Calculated properties

Task: estimate the r2SCAN result for AgCu₈Be₄AuSi₄B₂S₂₀ (No. 82).
Answer: magnetization M 0.00 μB per atom

Q: What does r²SCAN+rVV10 give for BAsO₃ (No. 146)?
A: The modulus of rigidity (G) is 20 GPa and the tensile modulus is 51 GPa.

Task: estimate the strained cells' levels (r²SCAN, without spin-orbit coupling) result for AgCu₅O₃ (No. 164) (temperature: 600, bands: hse06, carriers: holes, doping: 19).
Answer: deformation potential E_def of the valence band 3.3 eV

Task: estimate the HSE06 result for Ag₂HgGeS₄ (No. 121).
Answer: theoretical E_gap 1.23 eV

Q: What does r²SCAN+rVV10 give for Li5Te4I (I4/mmm)?
A: The majority-minus-minority spin polarisation of the current is 0.00 %, the RMS Fermi velocity vF,rms is 4.17 10⁵ m/s, the smallest principal value of the plasma frequency tensor is 1.18 eV, the resistivity–mean free path product is 17.6 10⁻¹⁶ Ω m², the resistivity times electron mean free path along the axis where the product is smallest is 12.4 10⁻¹⁶ Ω m² and the resistivity scaling figure of merit ρ0 × λ (worst axis) is 99.4 10⁻¹⁶ Ω m².

Task: estimate the r²SCAN, from the optical spectrum result for Sr8MnGe (R3m) (wavelength: 555, thickness: 10).
Answer: intraband plasma frequency 1.22 eV

Task: estimate the PBEsol result for Ca₅Sm₂Rh (No. 12).
Answer: calculated density 3.51 g cm⁻³ and DOS at the Fermi level 1.19 per eV per atom

Q: What does r²SCAN+rVV10 give for Ge₂Te₃ (No. 148)?
A: The calculated density is 5.17 g cm⁻³, the decomposition energy ΔEd (compound minus competing phases) is 2 meV/atom and the cohesion energy is 3.18 eV atom⁻¹.

Q: What does r2SCAN give for Al₂Ti₃Si₂O₁₃ (No. 157)?
A: The hydrostatic charge constant (dh) is 2.0 pC/N, the minimum principal piezoelectric strain coefficient for a field along the polar axis is 0.2 pC/N, the maximum shear-mode piezoelectric charge coefficient is 11.8 pC/N and the maximum thickness-shear mode (TSM) coupling k² is 4.3 %.

Task: estimate the r²SCAN+rVV10 result for Bi₁₃As₂ (No. 164).
Answer: magnetization M 0.00 μB per atom

Task: estimate the HSE06 result for K₂WO₃(TeO₃) (No. 11).
Answer: cell volume per atom 18.4 Å^3/atom

Experimentally, MoO3 (Pnma) has a refractive index of 2.3.
Q: What does HSE06 with independent particles, at long wavelengths give for MoO₃ (No. 26)?
A: The HSE06 independent-particle birefringence in the long-wavelength limit is 0.259 and the independent-particle refractive index n(λ → ∞) from the HSE06 band structure is 2.26.

Task: estimate the r2SCAN result for the Ta₈O (101) surface (No. 139).
Answer: surface formation energy 2.36 J/m²

Task: estimate the r²SCAN+rVV10 result for the Zn₂SnAs₂I₂ (001) surface (No. 115).
Answer: IP 5.85 eV

Q: What does r2SCAN give for Mg₄ZnTi₁₅N₂₀ (No. 83)?
A: The cell volume per atom is 9.5 Å^3/atom.

Task: estimate the Boltzmann equation in PBEsol result for stolzite (PbWO₄) (temperature: 300).
Answer: average phonon thermal conductivity at 300 K from Boltzmann transport with the PBEsol functional 1.42 W/mK, phonon thermal conductivity κph in the direction where it is lowest, from the Boltzmann equation with the PBEsol functional at 300 K 1.34 W/mK, ratio of highest to lowest directional lattice thermal conductivity at 300 K from the Boltzmann transport equation with PBEsol 1.09, mean relative phonon linewidth at 300 K (BTE, PBEsol) 4.51 % and relative contribution of phonon coherences to the lattice thermal conductivity at 300 K (BTE, PBEsol) 22.69 %